Calculated properties

r²SCAN gives Li1 Na3 S6 Zr2 (C2/m) a magnitude of the Zr quadrupole coupling constant of 0.624 MHz and a highest-frequency Zr NQR line of 0.169 MHz.
r²SCAN+U predicts that Cr1 K1 O4 Sr1 (Pnma) has a magnitude of the Sr quadrupole coupling constant of 48.0 MHz, a highest-frequency Sr NQR line of 7.46 MHz, an electric field gradient V_zz at Cr of 9.49 ×10²¹ V/m², an asymmetry parameter of the electric field gradient at Cr of 0.13, a magnitude of the Cr quadrupole coupling constant of 34.4 MHz and a highest-frequency Cr NQR line of 17.3 MHz.
r²SCAN gives Mg1 O6 Te1 Zr1 (P-31c) a magnitude of the Zr quadrupole coupling constant of 45.2 MHz, a highest-frequency Zr NQR line of 13.6 MHz, an electric field gradient V_zz at Te of 2.16 ×10²¹ V/m², an asymmetry parameter of the electric field gradient at Te of 0.00, an electric field gradient V_zz at O of 10.5 ×10²¹ V/m² and an asymmetry parameter of the electric field gradient at O of 0.37.
r²SCAN+rVV10 predicts that RbLaIn2Cl6 (R3) has a magnitude of the La quadrupole coupling constant of 20.5 MHz and a highest-frequency La NQR line of 4.39 MHz.
r²SCAN predicts that Ca1 Ge4 La1 Pd2 (Amm2) has a magnitude of the La quadrupole coupling constant of 29.4 MHz and a highest-frequency La NQR line of 6.06 MHz.
r²SCAN predicts that BaNiZn2Ga (P4/mmm) has a magnitude of the Ni quadrupole coupling constant of 5.92 MHz, a highest-frequency Ni NQR line of 2.96 MHz, an electric field gradient V_zz at Zn of -11.3 ×10²¹ V/m², an asymmetry parameter of the electric field gradient at Zn of 0.02, a magnitude of the Zn quadrupole coupling constant of 33.4 MHz and a highest-frequency Zn NQR line of 10.0 MHz.
r²SCAN predicts that Al1 Ba4 Zn5 (I4mm) has a magnitude of the Al quadrupole coupling constant of 3.26 MHz and a highest-frequency Al NQR line of 0.977 MHz.
r²SCAN predicts that Co1 Cu1 Hf1 Ni1 (Pmmm) has a magnitude of the Co quadrupole coupling constant of 41.1 MHz, a highest-frequency Co NQR line of 8.80 MHz, an electric field gradient V_zz at Ni of -3.40 ×10²¹ V/m², an asymmetry parameter of the electric field gradient at Ni of 0.55, a magnitude of the Ni quadrupole coupling constant of 13.3 MHz and a highest-frequency Ni NQR line of 6.98 MHz.
r²SCAN+rVV10 predicts that C11H14N2OS (P-1) has a magnitude of the S quadrupole coupling constant of 34.6 MHz and a highest-frequency S NQR line of 18.6 MHz.
r²SCAN gives Cu1 Eu1 F1 S1 (P4/nmm) a magnitude of the Cu quadrupole coupling constant of 1.01 MHz, a highest-frequency Cu NQR line of 0.507 MHz, an electric field gradient V_zz at S of 0.116 ×10²¹ V/m², an asymmetry parameter of the electric field gradient at S of 0.00, a magnitude of the S quadrupole coupling constant of 0.194 MHz and a highest-frequency S NQR line of 0.097 MHz.
r²SCAN gives Mn1 Pd3 Zn1 (Cmcm) a magnitude of the Zn quadrupole coupling constant of 3.27 MHz and a highest-frequency Zn NQR line of 0.968 MHz.
r²SCAN+rVV10 gives MgAs2S4 (C2/m) a magnitude of the As quadrupole coupling constant of 139 MHz and a highest-frequency As NQR line of 69.8 MHz.
r²SCAN gives As1 Zn1 Zr2 (Amm2) a magnitude of the As quadrupole coupling constant of 34.5 MHz and a highest-frequency As NQR line of 17.7 MHz.
r²SCAN predicts that B1 Hf2 Pd2 Rh4 (I4/mmm) has a magnitude of the Pd quadrupole coupling constant of 57.2 MHz, a highest-frequency Pd NQR line of 17.2 MHz, an electric field gradient V_zz at Rh of -3.90 ×10²¹ V/m², an asymmetry parameter of the electric field gradient at Rh of 0.36, an electric field gradient V_zz at B of 0.58 ×10²¹ V/m² and an asymmetry parameter of the electric field gradient at B of 0.00.
r²SCAN predicts that ZnGa3Al2 (P-1) has a magnitude of the Al quadrupole coupling constant of 3.09 MHz and a highest-frequency Al NQR line of 0.898 MHz.
r²SCAN predicts that In2 Pd8 Zr1 (C2/m) has a magnitude of the In quadrupole coupling constant of 90.5 MHz and a highest-frequency In NQR line of 14.9 MHz.